{"formula": "AlY2Ge3", "sg": "Pnma", "case": "relaxed using the r2SCAN functional, b the shortest axis and c the longest", "xc": "r2SCAN+SOC + Boltzmann transport with a constant mean free path", "remark": "not checked against measurements", "transverse Lorentz-force magnetoresistance Δρ/ρ (mean over three axes, B × MFP = 100 T nm) [%]": 4.1, "transverse Lorentz-force magnetoresistance Δρ/ρ (mean over three axes, B × MFP = 1000 T nm) [%]": 91, "longitudinal orbital MR (three-axis average, field × mean free path = 100 T nm) [%]": 1.0, "longitudinal orbital MR (three-axis average, field × mean free path = 1000 T nm) [%]": 15}
{"formula": "polar orthorhombic (Pca21) Hf0.5Zr0.5O2 with Gd on 6.25% of the cation sites and compensating vacancies on 1.56% of the O sites", "case": "(111) film at -3% biaxial strain, one quasi-random Hf15Zr15Gd2O63 cell, uniform polarization reversal through the tetragonal structure", "xc": "r2SCAN+rVV10", "remark": "not checked against measurements", "barrier height for polarization switching [meV per formula unit]": 40.4, "relative energy of the reversed state (initial state = 0, dopants not redistributed) [meV per formula unit]": 28.5, "half of the polarisation reversal 2P_s along the c-axis [μC cm⁻²]": 52.3, "out-of-plane spontaneous polarization [μC cm⁻²]": 31.5}
{"formula": "hydroxylated m-ZrO2(-111) surface (4.5 bridging OH/nm²)", "case": "reaction O-H* + Hf(NMe2)4 → O-Hf(NMe2)3* + HNMe2 (Hf(NMe2)4 = tetrakis(dimethylamido)hafnium) at a full inhibitor layer of butanethiol (bound by BuSH + OH* → C4H9S* + H2O; 3.0 per nm²), less one molecule per cell,, 1.33 nm² of surface per supercell", "xc": "HSE06-D3(BJ)//r2SCAN+rVV10", "remark": "not checked against measurements; the separated products may be too high", "ΔE_rxn (separated reactants → separated products) [eV]": -1.02}
{"formula": "the reaction cyclo[C(CH3)(O)CHCHCHCH]* → CH3C(O)CHCHCHCH* on Rh(111)", "xc": "r2SCAN+rVV10//rev-vdW-DF2", "remark": "not checked against measurements; the slab's lower magnetic state isn't used", "ΔE_r (each adsorbed species calculated separately) [eV]": -0.55}
{"formula": "OH adsorbed on Ni/Si-terminated NiSi(111) precovered with 10.4 O per nm²", "case": "1.16 nm² cell", "xc": "optB88-vdW//rev-vdW-DF2", "remark": "the same calculation in rev-vdW-DF2 missed its lab check on clean surfaces; the surface itself rearranges; the layer rearranges into a lower form than its reference; the search may have missed a lower arrangement of the layer; may include a further rebuilding of the surface", "ΔE_form (ref. H2O(g) and H2(g)) [eV]": -1.43, "adsorption energy difference from the bare surface (positive if weaker) [eV]": 0.02}
{"formula": "free pair of neutral phosphorus and ruthenium atoms", "case": "lowest state found, referenced to the free atoms", "xc": "scalar-relativistic MP2", "remark": "not checked against measurements", "E_int at R = 0.5 Å [eV]": 1224.8, "E_int at R = 0.6 Å [eV]": 702.0, "E_int at R = 0.7 Å [eV]": 427.4, "E_int at R = 0.8 Å [eV]": 266.7, "E_int at R = 0.9 Å [eV]": 165.2, "E_int at R = 1 Å [eV]": 99.70}
{"formula": "bare Ta(110)", "case": "reaction BuSH → SH* + C4H9* (BuSH = butanethiol), 1.23 nm² cell", "xc": "r2SCAN+rVV10", "Bader charge of the reacting C atom at the transition state [e]": -0.20, "Bader charge of the reacting S atom at the transition state [e]": -0.63}
{"formula": "(10-12) Al5W surface", "sg": "P6322", "case": "outer planes as cut: Al2/Al2/Al2/AlW at depths of 0.0/0.5/1.0/1.5 Å", "xc": "optB88-vdW//rev-vdW-DF2", "remark": "not checked against measurements", "surface energy (at mid-range chemical potentials) [J/m2]": 1.5}
{"formula": "amorphous In-Ga-Zn-O (In:Ga:Zn = 3:2:1)", "case": "In atom (with a share of the trapped electrons; neighbours O at 2.16, 2.21 and 2.46 Å; nearest metal Ga at 3.00 Å; 1.43 Å from the defect) at an O vacancy (charge 0; the missing O was bonded to 3 In and 1 Ga; nearest metals In at 1.4 Å, Ga at 2.1 Å, In at 2.3 Å, In at 2.6 Å and Zn at 3.3 Å)", "xc": "DFT (r2SCAN)", "remark": "such values missed their lab check, which had only other elements; a learned potential made the glass; it may ionize in a larger cell; the sign means little, as η is near 1", "indium-115 quadrupolar coupling C_Q [MHz]": 273, "electric-field-gradient (EFG) asymmetry η": 0.94}
{"formula": "Ta(HCl)NCl3 adsorbed on N-terminated ε-TaN(10-11)", "xc": "optB88-vdW//rev-vdW-DF2", "remark": "the same calculation in rev-vdW-DF2 missed its lab check; some starts fell apart, so it may be short-lived", "formation energy (reference phases: Ta(s), HCl(g), NH3(g), H2(g)) [eV]": -7.69}
{"formula": "amorphous InGaZnO4 (cooled at 270 K/ps)", "case": "Ga atom (bonded to 4 O; 2.51 Å from the defect) at an O vacancy (charge +2; the missing O was bonded to 1 In, 1 Ga and 1 Zn; nearest metals In at 1.9 Å, Zn at 2.0 Å, Ga at 2.5 Å, Ga at 3.1 Å and Ga at 3.3 Å)", "xc": "DFT (r2SCAN)", "remark": "such values missed their lab check; a learned potential made the glass", "⁷¹Ga quadrupole coupling constant (C_Q) [MHz]": 20.7, "electric-field-gradient (EFG) asymmetry η": 0.40}
{"formula": "O-Al2 dangling bond near the amorphous-Al2O3/monolayer-MoS2 heterointerface", "case": "z = 1.2 Å into amorphous Al2O3, with z = 0 at interface 1", "xc": "HSE06+D3(BJ)", "remark": "one site in one model; the defect moves or rebonds away from this site; includes a wider rearrangement of the stack; its depth differs with its charge; this method missed its lab check", "(+1/-1) charge transition level above the VBM of monolayer MoS2 [eV]": 0.77}